{"formula": "La3IrO7", "sg": "Cmcm, orthorhombic", "xc": "r2SCAN", "average DOS within approximately ±0.4 eV of the Fermi level [states/eV per atom]": 0.219, "electron spin polarization in an energy window around EF [%]": -77.81, "highest spin moment of any atom [μB]": 0.955}
{"formula": "V3Al", "sg": "Pm-3n, cubic", "case": "In substitutional on Al (In_Al), 1 in 8", "xc": "PBEsol", "average DOS within approximately ±0.4 eV of the Fermi level [states/eV per atom]": 1.440}
{"formula": "Yb2FeS4", "sg": "Fd-3m", "case": "neutral Fe vacancy, 28-atom cell", "xc": "SOGGA11", "remark": "4f moments left out", "average DOS within approximately ±0.4 eV of the Fermi level [states/eV per atom]": 0.362, "electron spin polarization in an energy window around EF [%]": -81.55, "M_tot per cell [μB]": 14, "highest spin moment of any atom [μB]": 3.456}
{"formula": "Ag2Te2S", "sg": "C2/m, monoclinic", "xc": "PBEsol", "average DOS within approximately ±0.4 eV of the Fermi level [states/eV per atom]": 0.391}
{"formula": "MoAl5", "sg": "R-3c, rhombohedral", "xc": "r2SCAN", "average DOS within approximately ±0.4 eV of the Fermi level [states/eV per atom]": 0.258}
{"formula": "VPd12Ag3", "sg": "P4/mmm, tetragonal", "xc": "r2SCAN+D3(BJ)-ATM", "average DOS within approximately ±0.4 eV of the Fermi level [states/eV per atom]": 0.914}
{"formula": "Sr3Pd3Si", "sg": "P-1, triclinic", "xc": "AM05", "average DOS within approximately ±0.4 eV of the Fermi level [states/eV per atom]": 0.468}
{"formula": "CdPtRh2O6", "sg": "Cmmm, orthorhombic", "case": "neutral Pt-on-Rh antisite defect (Pt_Rh), 30-atom cell", "xc": "r2SCAN", "average DOS within approximately ±0.4 eV of the Fermi level [states/eV per atom]": 0.541}
{"formula": "GaTe", "sg": "R-3m, rhombohedral", "xc": "LDA", "average DOS within approximately ±0.4 eV of the Fermi level [states/eV per atom]": 0.043}
{"formula": "La7In", "sg": "Fm-3m, cubic", "case": "Ga substitutional on In (Ga_In), 1 in 4", "xc": "LDA", "average DOS within approximately ±0.4 eV of the Fermi level [states/eV per atom]": 1.294}
{"formula": "In2Au2Sn3", "sg": "I4mm", "xc": "WC", "average DOS within approximately ±0.4 eV of the Fermi level [states/eV per atom]": 0.401}
{"formula": "CrPd14Te", "sg": "P4/mmm, tetragonal", "case": "neutral Cr-on-Pd antisite defect (Cr_Pd) (site 2 of 5), 32-atom cell", "xc": "HSE06", "average DOS within approximately ±0.4 eV of the Fermi level [states/eV per atom]": 0.672, "electron spin polarization in an energy window around EF [%]": 33.07, "M_tot per cell [μB]": 9.296, "highest spin moment of any atom [μB]": 3.691}
{"formula": "Ta2Mo2CN", "sg": "P-3m1", "case": "B substituting for C, 1 in 4", "xc": "r2SCAN", "average DOS within approximately ±0.4 eV of the Fermi level [states/eV per atom]": 0.524}
{"formula": "MoW2VSe5Te3", "sg": "Pm, monoclinic", "xc": "r2SCAN+D3(BJ)", "average DOS within approximately ±0.4 eV of the Fermi level [states/eV per atom]": 0.386, "formation energy referenced to the Pm phases of Mo3VSe5Te3 and W3VSe5Te3 [meV per atom]": -2.614}
{"formula": "ZrNbTi6Si8", "sg": "P2/m", "case": "neutral Ti vacancy (site 1 of 4), 32-atom cell", "xc": "r2SCAN", "average DOS within approximately ±0.4 eV of the Fermi level [states/eV per atom]": 0.587}
{"formula": "Mn3Co", "sg": "Fm-3m", "case": "Cu substituting for Mn (next to 8 Mn), 1 in 24", "xc": "PBEsol", "remark": "doubtful", "average DOS within approximately ±0.4 eV of the Fermi level [states/eV per atom]": 1.171, "electron spin polarization in an energy window around EF [%]": 25.53, "M_tot per cell [μB]": 45.01, "highest spin moment of any atom [μB]": 2.577}